Simulation summary

## pristine tungsten (110) substrate, C atom (bonded to 3 H and Si; one of 3 alike) of intact adsorbed SiMe3Cl, adsorbate coverage of 0.88 per nm²
r²SCAN ΔSCF on r²SCAN+rVV10 geometries results
remark: not checked against measurements; at best metastable, as a reacted form is lower
C 1s core-level shift (CLS) referenced to C with 3 H and one Si as neighbors in the free chlorotrimethylsilane molecule, with the adsorbate-free substrate's work function added: -0.85 eV
initial-state part of the C 1s shift (relative to C bonded to 3 H and Si in gaseous SiMe3Cl, after adding the adsorbate-free surface's work function): 1.24 eV
final-state (screening) part of the C 1s shift (relative to C bonded to 3 H and Si in gaseous SiMe3Cl, after adding the adsorbate-free surface's work function): -2.09 eV

## dimerized Si(100) (2×1) with a monolayer of H, one on each dimer atom, C atom (in C2H6N; bonded to 3 H and N; one of 2 alike) of reacted Sn(NMe2)4 (split into C6H18N3Sn (on Si) and C2H6N (on Si)), adsorbate coverage of 0.85 per nm²
HSE06 ΔSCF on r²SCAN+rVV10 geometries results
remark: not checked against measurements; other products may be lower
C 1s core-level shift (CLS) referenced to C with 3 H and one N as bonded neighbors in the isolated Sn(NMe2)4 molecule: -1.19 eV

## hydroxyl-terminated α-Al$_{2}$O$_{3}$(0001) at a bridging OH coverage of 15.3 nm⁻², C atom (bonded to H, O and 2 C; C-O 1.41 Å, C-C 1.52 Å) of intact adsorbed Ti(OiPr)4, adsorbate coverage of 0.73 per nm²
PBEsol ΔSCF on r²SCAN+rVV10 geometries results
remark: not checked against measurements
core-level C 1s binding-energy shift (relative to C bonded to H, O and 2 C in gaseous Ti(OiPr)4): -0.15 eV

## dried a-SiO$_{2}$ with strained, exposed Si atoms and 1.4 free OH groups per nm², C atom (in C3H9Si; bonded to 3 H and Si; one of 3 alike) of reacted SiHMe3 (split into C3H9Si (on O) and H (on Si)), adsorbate coverage of 0.69 per nm²
r²SCAN ΔSCF on r²SCAN+rVV10 geometries results
remark: not checked against measurements; one small patch, and a learned potential made the glass; the surface is metastable, as it has a lower form; other products may be lower
core-level C 1s binding-energy shift (relative to C bonded to 3 H and Si in gaseous SiHMe3): -0.28 eV
initial-state part of the C 1s shift (relative to C bonded to 3 H and Si in gaseous SiHMe3): 0.58 eV
final-state (screening) part of the C 1s shift (relative to C bonded to 3 H and Si in gaseous SiHMe3): -0.86 eV

## Ge, complex formed by a substitutional C impurity and a substitutional Al impurity, at the measured lattice, charge -1, atom: C with 1 Al at 2.06 Å and 3 Ge at 2.08 Å, part of the defect
PBEsol ΔSCF on r²SCAN geometries results
remark: such values missed their lab check; one k-point can split like atoms by about 0.3 eV; less sure, as charge may have moved towards the hole
C 1s core-level binding energy shift relative to substitutional C on the Ge site in charge state 0: -0.64 eV

## clean a-InGaZnO$_{4}$ slab, C atom (bonded to 3 H and N; one of 2 alike) of intact adsorbed SiMe3(NMe2), adsorbate coverage of 0.86 per nm²
HSE06 ΔSCF on r²SCAN+rVV10 geometries results
remark: not checked against measurements; one small patch, and a learned potential made the glass
C 1s binding energy shift vs. C bound to 3 H and N in gas-phase DMATMS: 0.46 eV

## pristine C54 TiSi$_{2}$(001), C atom (bonded to 3 H and Pt, and to Ti of the surface) of intact adsorbed Pt(MeCp)Me3, adsorbate coverage of 0.64 per nm²
RPBE ΔSCF on r²SCAN+rVV10 geometries results
remark: not checked against measurements; the thin slab distorts; the surface is metastable, as it has a lower form; partly dissociated, with a bond stretched by over 18%; at best metastable, as a reacted form is lower
C 1s XPS chemical shift vs. C bonded to 3 H and Pt in gas-phase (MeCp)PtMe3 (adsorbate-free surface work function added): -1.17 eV

## clean RuAl(110) surface, C atom (bonded to H, C and N, and to Ru of the surface; one of 2 alike) of intact adsorbed pyrrole, adsorbate coverage of 1.00 per nm²
PBEsol ΔSCF on r²SCAN+rVV10 geometries results
remark: not checked against measurements
core-level C 1s binding-energy shift (relative to C bonded to H, N and C in gaseous pyrrole, after adding the adsorbate-free surface's work function): -1.00 eV

## am-HfO$_{2}$ with a surface OH concentration of 6.7 per nm², C atom (bonded to 3 H and Al; C-Al 1.99 Å) of intact adsorbed AlMe3, adsorbate coverage of 0.84 per nm²
PBEsol ΔSCF on r²SCAN+rVV10 geometries results
remark: not checked against measurements; one small patch, and a learned potential made the glass; a bond of the surface opens
C 1s core-level shift with respect to C bound to 3 H and Al in gaseous TMA: -1.51 eV

## β-Si3N4(0001) with 6.0 NH2 and 6.0 NH per nm², C atom (in C4H11NSi; bonded to 3 H and C; one of 2 alike) of the adsorbed product of the step N-SiH2(NEt2)* + H → N-SiH2(NEtCHMe)* + H2 (earlier: SiH2(NEt2)2 binds at N-H and loses NEt2 as HNEt2), coverage 0.67 per nm²
HSE06 ΔSCF on r²SCAN+rVV10 geometries results
remark: not checked against measurements; the product may have lower forms
core-level C 1s binding-energy shift (relative to C bonded to 3 H and C in gaseous SiH2(NEt2)2): -0.86 eV

## pristine ruthenium (0001) substrate, C atom (bonded to H and 2 C; one of 2 alike) of intact adsorbed MgCp2, adsorbate coverage of 0.99 per nm²
PBEsol ΔSCF on r²SCAN+rVV10 geometries results
remark: not checked against measurements; partly dissociated, with a bond stretched by over 18%
core-level C 1s binding-energy shift (relative to C bonded to H, 2 C and Mg in gaseous MgCp2, after adding the adsorbate-free surface's work function): -0.53 eV

## bare Mo(110), C atom (in C12H11Mo; bonded to 2 C, and to 3 Mo of the surface) of reacted Mo(C6H6)2 (split into C12H11Mo (on Mo) and H (on Mo)), coverage 0.89 per nm²
RPBE ΔSCF on r²SCAN+rVV10 geometries results
remark: not checked against measurements; other products may be lower
core-level C 1s binding-energy shift (relative to C bonded to H, 2 C and Mo in gaseous Mo(C6H6)2, after adding the adsorbate-free surface's work function): -1.84 eV

## pristine copper (111) substrate, C atom (bonded to H, 2 C and Co; one of 5 alike) of intact adsorbed CoCp(CO)2, adsorbate coverage of 1.14 per nm²
r²SCAN ΔSCF on r²SCAN+rVV10 geometries results
remark: not checked against measurements
core-level C 1s binding-energy shift (relative to C bonded to H, 2 C and Co in gaseous CoCp(CO)2, after adding the adsorbate-free surface's work function): -1.54 eV
initial-state part of the C 1s shift (relative to C bonded to H, 2 C and Co in gaseous CoCp(CO)2, after adding the adsorbate-free surface's work function): 1.01 eV
final-state (screening) part of the C 1s shift (relative to C bonded to H, 2 C and Co in gaseous CoCp(CO)2, after adding the adsorbate-free surface's work function): -2.55 eV

## (0001) face of wurtzite-structure ZnO after hydroxylation, carrying 5.6 OH bridges per nm², C atom (in C2H5O3Zn; bonded to 2 H, C and Zn) of the adsorbed product of the step O-ZnEt* + O3 → O-Zn(CH2CH2-OOOH)* (earlier: ZnEt2 binds at O-H and loses Et as C2H6), adsorbate coverage of 0.92 per nm²
PBEsol ΔSCF on r²SCAN+rVV10 geometries results
remark: not checked against measurements; the slab has an unscreened polarization field; the product may have lower forms
core-level C 1s binding-energy shift (relative to C bonded to 2 H, C and Zn in gaseous ZnEt2): -2.08 eV

## pristine NiSi(010) in the Pnma setting with b as the smallest lattice parameter, C atom (in C3H10AlN; bonded to 3 H and N; one of 3 alike) of reacted AlH3(NMe3) (split into C3H11AlN (on Ni and Si) and H (on Si)), adsorbate coverage of 0.89 per nm²
PBEsol ΔSCF on r²SCAN+rVV10 geometries results
remark: not checked against measurements; the thin slab distorts; the surface is metastable, as it has a lower form; other products may be lower; the hole is probably overscreened in this small cell
core-level C 1s binding-energy shift (relative to C bonded to 3 H and N in gaseous AlH3(NMe3), after adding the adsorbate-free surface's work function): -0.52 eV

## hydroxylated monoclinic ZrO2(-111), with 4.5 bridging OH per nm², C atom (bonded to 3 H and Si; one of 3 alike) of intact adsorbed SiMe3Cl, coverage 0.75 per nm²
r²SCAN ΔSCF on r²SCAN+rVV10 geometries results
remark: not checked against measurements; at best metastable, as a reacted form is lower
ΔE$_{B}$(C 1s) relative to C bound to one Si and 3 H in gaseous (CH3)3SiCl: -0.30 eV
initial-state part of the C 1s shift (relative to C bonded to 3 H and Si in gaseous SiMe3Cl): 0.50 eV
final-state (screening) part of the C 1s shift (relative to C bonded to 3 H and Si in gaseous SiMe3Cl): -0.80 eV